Calculated properties

Calculations on a Zn atom (bonded to 4 O; 3.04 Å from the defect) at an O vacancy holding two H (charge 0; as two H on metals; the missing O was bonded to 2 In and 2 Zn; nearest metals Zn at 1.9 Å, In at 2.4 Å, Zn at 2.6 Å, In at 2.8 Å and Zn at 3.0 Å) in amorphous In-Zn oxide (In:Zn = 1:2) with HSE06 on r²SCAN geometries (remark: such values missed their lab check; a learned potential made the glass) yield a ⁶⁷Zn NQCC (C_Q) of -19.8 MHz. Calculations on a Zn atom (bonded to 4 O; 3.78 Å from the defect) at interstitial H (charge -1; as H on metal; nearest metals Zn at 1.7 Å, Zn at 1.8 Å, Ga at 3.0 Å, Ga at 3.1 Å and Ga at 3.1 Å) in a-Ga-Zn-O (cation ratio Ga:Zn = 1:1) with HSE06 on r²SCAN geometries (remark: such values missed their lab check; a learned potential made the glass; usually not the lowest form at this charge) yield a ⁶⁷Zn NQCC (C_Q) of 34.6 MHz. Calculations on a Zn atom (bonded to 4 O; 2.54 Å from the defect) at interstitial H (charge -1; as a hydroxyl; nearest metals Zn at 2.4 Å, Zn at 2.4 Å, Zn at 2.5 Å, Zn at 2.6 Å and Zn at 2.6 Å) in a-In-Zn-O (cation ratio In:Zn = 1:5) with r2SCAN (remark: such values missed their lab check; a learned potential made the glass; it may ionize in a larger cell; metals trap two of the electrons, and in HSE06 such forms are almost never as stable as charge +1; includes a lasting rearrangement of the glass) yield a ⁶⁷Zn NQCC (C_Q) of 17.9 MHz and an EFG asymmetry parameter η of 0.04.